Computed values

crystal  symmetry  functional  result
Y2Ni5Cu5  #47  r2SCAN meta-GGA  mean Bader charge (Y) 1.72 e; mean Bader charge (Ni) -0.41 e; mean Bader charge (Cu) -0.28 e
LaNiPdAl  #160  r2SCAN meta-GGA  mean Bader charge (La) 1.47 e; mean Bader charge (Ni) -1.20 e; mean Bader charge (Pd) -1.66 e; mean Bader charge (Al) 1.38 e
Cu3Ni(OH)6Br2  #166  r²SCAN+U  mean Bader charge (Cu) 1.22 e; mean Bader charge (Ni) 1.35 e; mean Bader charge (O) -1.20 e; mean Bader charge (H) 0.59 e; mean Bader charge (Br) -0.65 e
ordered VOI0.5Br0.5  #25  r²SCAN+U+rVV10  mean Bader charge (V) 1.82 e; mean Bader charge (O) -1.29 e; mean Bader charge (I) -0.47 e; mean Bader charge (Br) -0.59 e
Rb2CaPbF6  #225  r2SCAN meta-GGA  mean Bader charge (Rb) 0.91 e; mean Bader charge (Ca) 1.66 e; mean Bader charge (Pb) 1.58 e; mean Bader charge (F) -0.84 e
CaInGa4  #191  r2SCAN meta-GGA  mean Bader charge (Ca) 1.35 e; mean Bader charge (In) 0.12 e; mean Bader charge (Ga) -0.37 e
Y2Ni3CuSi4  P-4m2  r2SCAN meta-GGA  mean Bader charge (Y) 1.73 e; mean Bader charge (Ni) -0.89 e; mean Bader charge (Cu) -0.39 e; mean Bader charge (Si) -0.10 e
Mg2AuBi  #123  r2SCAN meta-GGA  mean Bader charge (Mg) 1.56 e; mean Bader charge (Au) -2.13 e; mean Bader charge (Bi) -0.99 e
La4Al  #87  r2SCAN meta-GGA  mean Bader charge (La) 0.37 e; mean Bader charge (Al) -1.47 e
CaMn2O4  #63  r²SCAN+U  mean Bader charge (Ca) 1.57 e; mean Bader charge (Mn) 1.80 e; mean Bader charge (O) -1.29 e
Sr3In4Sn4  Immm  r2SCAN meta-GGA  mean Bader charge (Sr) 1.38 e; mean Bader charge (In) -0.15 e; mean Bader charge (Sn) -0.88 e
Hf2Ir5Sn  Pbam  r2SCAN meta-GGA  mean Bader charge (Hf) 1.88 e; mean Bader charge (Ir) -0.89 e; mean Bader charge (Sn) 0.67 e
LaCuNb2O7Br  #123  r²SCAN+U  mean Bader charge (La) 2.20 e; mean Bader charge (Cu) 1.15 e; mean Bader charge (Nb) 2.87 e; mean Bader charge (O) -1.22 e; mean Bader charge (Br) -0.53 e
Ca2Cu3Ga6  P-62m  r2SCAN meta-GGA  mean Bader charge (Ca) 1.41 e; mean Bader charge (Cu) -0.61 e; mean Bader charge (Ga) -0.16 e
K2Cd(SeCN)4·2H2O  #15  r²SCAN+rVV10  mean Bader charge (K) 0.89 e; mean Bader charge (Cd) 0.84 e; mean Bader charge (C) 0.74 e; mean Bader charge (O) -1.25 e; mean Bader charge (N) -1.38 e; mean Bader charge (H) 0.61 e
C11H8AuCl2N  #9  r²SCAN+rVV10  mean Bader charge (N) -1.25 e; mean Bader charge (H) 0.09 e; mean Bader charge (Au) 0.77 e; mean Bader charge (C) 0.07 e; mean Bader charge (Cl) -0.51 e
Ni3(SeO3)3·H2O  P-1  r²SCAN+U  mean Bader charge (Ni) 1.39 e; mean Bader charge (H) 0.65 e; mean Bader charge (Se) 2.05 e; mean Bader charge (O) -1.16 e
YScPdPt  F-43m  r2SCAN meta-GGA  mean Bader charge (Y) 1.72 e; mean Bader charge (Sc) 1.62 e; mean Bader charge (Pd) -1.36 e; mean Bader charge (Pt) -1.98 e
C3H9ClN4O7  #2  r²SCAN+rVV10  mean Bader charge (C) 0.32 e; mean Bader charge (H) 0.35 e; mean Bader charge (O) -0.54 e; mean Bader charge (N) 0.10 e; mean Bader charge (Cl) -0.76 e
Ag3PSe4  #31  r2SCAN meta-GGA  mean Bader charge (Ag) 0.34 e; mean Bader charge (P) 0.52 e; mean Bader charge (Se) -0.39 e
C7H18Br2N4OPdS  P-1  r²SCAN+rVV10  mean Bader charge (N) -1.12 e; mean Bader charge (H) 0.14 e; mean Bader charge (Pd) 0.45 e; mean Bader charge (C) 0.39 e; mean Bader charge (O) -1.35 e; mean Bader charge (S) 1.29 e
HfZrRh2Sb2  Pm  r2SCAN meta-GGA  mean Bader charge (Hf) 1.72 e; mean Bader charge (Zr) 1.66 e; mean Bader charge (Rh) -1.36 e; mean Bader charge (Sb) -0.33 e
CaMg7Al5  Imm2  r2SCAN meta-GGA  mean Bader charge (Ca) 1.31 e; mean Bader charge (Mg) 1.24 e; mean Bader charge (Al) -1.87 e
Sr2Pd4In5  #69  r2SCAN meta-GGA  mean Bader charge (Sr) 1.42 e; mean Bader charge (Pd) -0.85 e; mean Bader charge (In) 0.11 e
RaSrCu3AmO7  Pmm2  r²SCAN+U  mean Bader charge (Ra) 1.59 e; mean Bader charge (Sr) 1.62 e; mean Bader charge (Cu) 1.08 e; mean Bader charge (Am) 2.23 e; mean Bader charge (O) -1.24 e
CH4FrN3  #62  r²SCAN+rVV10  mean Bader charge (Fr) 0.86 e; mean Bader charge (C) 1.58 e; mean Bader charge (N) -1.35 e; mean Bader charge (H) 0.40 e
La5Ni2Ga3  #63  r2SCAN meta-GGA  mean Bader charge (La) 1.00 e; mean Bader charge (Ni) -0.84 e; mean Bader charge (Ga) -1.10 e
Ca2YIrO6  #14  r2SCAN meta-GGA  mean Bader charge (Ca) 1.60 e; mean Bader charge (Y) 2.19 e; mean Bader charge (Ir) 2.06 e; mean Bader charge (O) -1.24 e
SrCa2Ga2Al2  R-3m  r2SCAN meta-GGA  mean Bader charge (Sr) 1.35 e; mean Bader charge (Ca) 1.23 e; mean Bader charge (Ga) -2.17 e; mean Bader charge (Al) 0.26 e
C32H20Cl4F6N4NiS2  #2  r²SCAN+rVV10  mean Bader charge (N) -1.43 e; mean Bader charge (H) 0.12 e; mean Bader charge (Ni) 0.76 e; mean Bader charge (C) 0.21 e; mean Bader charge (S) 0.47 e; mean Bader charge (Cl) -0.25 e
Ba2NiWO6  Fm-3m  r²SCAN+U  mean Bader charge (Ba) 1.60 e; mean Bader charge (Ni) 1.38 e; mean Bader charge (W) 3.13 e; mean Bader charge (O) -1.29 e
Rb3Bi2ScSe6  C2/m  r²SCAN+rVV10  mean Bader charge (Rb) 0.78 e; mean Bader charge (Bi) 1.19 e; mean Bader charge (Sc) 1.83 e; mean Bader charge (Se) -1.09 e